Calculated properties

With r2SCAN meta-GGA, we obtain for Cu4Pd15Sc (P4/mmm) an interband part of Im ε(ω) at a photon energy of 0.5 eV of 119, an interband part of Im ε(ω) at a photon energy of 0.75 eV of 54, an interband part of Im ε(ω) at a photon energy of 1 eV of 39, an interband part of Im ε(ω) at a photon energy of 1.25 eV of 29, an interband part of Im ε(ω) at a photon energy of 1.5 eV of 24 and an interband part of Im ε(ω) at a photon energy of 2 eV of 19.
Calculations on AgBaZn3 (Fmm2) with r2SCAN meta-GGA yield an interband part of Im ε(ω) at a photon energy of 0.5 eV of 88, an interband part of Im ε(ω) at a photon energy of 0.75 eV of 63, an interband part of Im ε(ω) at a photon energy of 1 eV of 44, an interband part of Im ε(ω) at a photon energy of 1.25 eV of 33, an interband part of Im ε(ω) at a photon energy of 1.5 eV of 28 and an interband part of Im ε(ω) at a photon energy of 2 eV of 17.
With r2SCAN+rVV10, we obtain for As8Te9 (R-3m) an interband part of Im ε(ω) at a photon energy of 3 eV of 12 and an interband part of Im ε(ω) at a photon energy of 5 eV of 2.4.
With r2SCAN meta-GGA, we obtain for Cu3La2RhSb4 (P-4m2) an interband part of Im ε(ω) at a photon energy of 0.5 eV of 66, an interband part of Im ε(ω) at a photon energy of 0.75 eV of 40, an interband part of Im ε(ω) at a photon energy of 1 eV of 25, an interband part of Im ε(ω) at a photon energy of 1.25 eV of 22, an interband part of Im ε(ω) at a photon energy of 1.5 eV of 20 and an interband part of Im ε(ω) at a photon energy of 2 eV of 16.
With r2SCAN meta-GGA, we obtain for CaPRu (P4/nmm) an interband part of Im ε(ω) at a photon energy of 3 eV of 11 and an interband part of Im ε(ω) at a photon energy of 5 eV of 7.8.
Calculations on Al2NiSi (Pnma) with r2SCAN meta-GGA yield an interband part of Im ε(ω) at a photon energy of 3 eV of 21 and an interband part of Im ε(ω) at a photon energy of 5 eV of 11.
With r2SCAN meta-GGA, we obtain for Ge4Pd3RhY2 (P-4m2) an interband part of Im ε(ω) at a photon energy of 0.5 eV of 45, an interband part of Im ε(ω) at a photon energy of 0.75 eV of 28, an interband part of Im ε(ω) at a photon energy of 1 eV of 28, an interband part of Im ε(ω) at a photon energy of 1.25 eV of 24, an interband part of Im ε(ω) at a photon energy of 1.5 eV of 25 and an interband part of Im ε(ω) at a photon energy of 2 eV of 14.
Calculations on CCoY (P4/mmm) with r2SCAN meta-GGA yield an interband part of Im ε(ω) at a photon energy of 0.5 eV of 25, an interband part of Im ε(ω) at a photon energy of 0.75 eV of 18, an interband part of Im ε(ω) at a photon energy of 1 eV of 18, an interband part of Im ε(ω) at a photon energy of 1.25 eV of 25, an interband part of Im ε(ω) at a photon energy of 1.5 eV of 30 and an interband part of Im ε(ω) at a photon energy of 2 eV of 15.
Calculations on AlRh5Zn2 (I4/mmm) with r2SCAN meta-GGA yield an interband part of Im ε(ω) at a photon energy of 3 eV of 13 and an interband part of Im ε(ω) at a photon energy of 5 eV of 6.2.
With r2SCAN meta-GGA, we obtain for InNbRh2 (Fm-3m) an interband part of Im ε(ω) at a photon energy of 0.5 eV of 52, an interband part of Im ε(ω) at a photon energy of 0.75 eV of 43, an interband part of Im ε(ω) at a photon energy of 1 eV of 27, an interband part of Im ε(ω) at a photon energy of 1.25 eV of 20, an interband part of Im ε(ω) at a photon energy of 1.5 eV of 14 and an interband part of Im ε(ω) at a photon energy of 2 eV of 20.
Calculations on NiCu3Al6 (P3m1) with r2SCAN meta-GGA yield an interband part of Im ε(ω) at a photon energy of 3 eV of 25 and an interband part of Im ε(ω) at a photon energy of 5 eV of 6.5.
Calculations on Mg3Pt12Zn (P4/mmm) with r2SCAN meta-GGA yield an interband part of Im ε(ω) at a photon energy of 0.5 eV of 42, an interband part of Im ε(ω) at a photon energy of 0.75 eV of 33, an interband part of Im ε(ω) at a photon energy of 1 eV of 38, an interband part of Im ε(ω) at a photon energy of 1.25 eV of 37, an interband part of Im ε(ω) at a photon energy of 1.5 eV of 31 and an interband part of Im ε(ω) at a photon energy of 2 eV of 24.
Calculations on H10NiSn2Zr6 (P-62c) with r2SCAN meta-GGA yield an interband part of Im ε(ω) at a photon energy of 0.5 eV of 71, an interband part of Im ε(ω) at a photon energy of 0.75 eV of 52, an interband part of Im ε(ω) at a photon energy of 1 eV of 37, an interband part of Im ε(ω) at a photon energy of 1.25 eV of 30, an interband part of Im ε(ω) at a photon energy of 1.5 eV of 25 and an interband part of Im ε(ω) at a photon energy of 2 eV of 19.
Calculations on Sr2AlSn2 (Ibam) with r2SCAN meta-GGA yield an interband part of Im ε(ω) at a photon energy of 0.5 eV of 21, an interband part of Im ε(ω) at a photon energy of 0.75 eV of 20, an interband part of Im ε(ω) at a photon energy of 1 eV of 8.3, an interband part of Im ε(ω) at a photon energy of 1.25 eV of 6.5, an interband part of Im ε(ω) at a photon energy of 1.5 eV of 9.4 and an interband part of Im ε(ω) at a photon energy of 2 eV of 10.
Calculations on YZnZr2 (P4mm) with r2SCAN meta-GGA yield an interband part of Im ε(ω) at a photon energy of 0.5 eV of 72, an interband part of Im ε(ω) at a photon energy of 0.75 eV of 50, an interband part of Im ε(ω) at a photon energy of 1 eV of 40, an interband part of Im ε(ω) at a photon energy of 1.25 eV of 32, an interband part of Im ε(ω) at a photon energy of 1.5 eV of 28 and an interband part of Im ε(ω) at a photon energy of 2 eV of 17.
Calculations on Ir2Nb3Ru (Cmmm) with r2SCAN meta-GGA yield an interband part of Im ε(ω) at a photon energy of 0.5 eV of 62, an interband part of Im ε(ω) at a photon energy of 0.75 eV of 27, an interband part of Im ε(ω) at a photon energy of 1 eV of 13, an interband part of Im ε(ω) at a photon energy of 1.25 eV of 8.8, an interband part of Im ε(ω) at a photon energy of 1.5 eV of 9.1 and an interband part of Im ε(ω) at a photon energy of 2 eV of 30.
With r2SCAN meta-GGA, we obtain for CaGe2PtRh (I-4m2) an interband part of Im ε(ω) at a photon energy of 0.5 eV of 42, an interband part of Im ε(ω) at a photon energy of 0.75 eV of 45, an interband part of Im ε(ω) at a photon energy of 1 eV of 28, an interband part of Im ε(ω) at a photon energy of 1.25 eV of 20, an interband part of Im ε(ω) at a photon energy of 1.5 eV of 17 and an interband part of Im ε(ω) at a photon energy of 2 eV of 15.
With r2SCAN+rVV10, we obtain for Bi3In5 (Cmmm) an interband part of Im ε(ω) at a photon energy of 0.5 eV of 197, an interband part of Im ε(ω) at a photon energy of 0.75 eV of 112, an interband part of Im ε(ω) at a photon energy of 1 eV of 74, an interband part of Im ε(ω) at a photon energy of 1.25 eV of 53, an interband part of Im ε(ω) at a photon energy of 1.5 eV of 36 and an interband part of Im ε(ω) at a photon energy of 2 eV of 23.
With r2SCAN meta-GGA, we obtain for YZr2Al (Cmcm) an interband part of Im ε(ω) at a photon energy of 3 eV of 12 and an interband part of Im ε(ω) at a photon energy of 5 eV of 6.0.
With r2SCAN meta-GGA, we obtain for IrRhZn2 (Fm-3m) an interband part of Im ε(ω) at a photon energy of 0.5 eV of 26, an interband part of Im ε(ω) at a photon energy of 0.75 eV of 18, an interband part of Im ε(ω) at a photon energy of 1 eV of 9.0, an interband part of Im ε(ω) at a photon energy of 1.25 eV of 6.6, an interband part of Im ε(ω) at a photon energy of 1.5 eV of 6.4 and an interband part of Im ε(ω) at a photon energy of 2 eV of 8.8.
Calculations on CV2 (P-3m1) with r2SCAN meta-GGA yield an interband part of Im ε(ω) at a photon energy of 3 eV of 17 and an interband part of Im ε(ω) at a photon energy of 5 eV of 7.7.
With r2SCAN+rVV10, we obtain for PdSb2Y2 (P63mc) an interband part of Im ε(ω) at a photon energy of 0.5 eV of 3.8, an interband part of Im ε(ω) at a photon energy of 0.75 eV of 4.8, an interband part of Im ε(ω) at a photon energy of 1 eV of 9.1, an interband part of Im ε(ω) at a photon energy of 1.25 eV of 21, an interband part of Im ε(ω) at a photon energy of 1.5 eV of 25 and an interband part of Im ε(ω) at a photon energy of 2 eV of 18.
Calculations on GaPtRuSc (F-43m) with r2SCAN meta-GGA yield an interband part of Im ε(ω) at a photon energy of 3 eV of 16 and an interband part of Im ε(ω) at a photon energy of 5 eV of 15.
With r2SCAN meta-GGA, we obtain for AlVZr2 (P4/mmm) an interband part of Im ε(ω) at a photon energy of 3 eV of 22 and an interband part of Im ε(ω) at a photon energy of 5 eV of 7.8.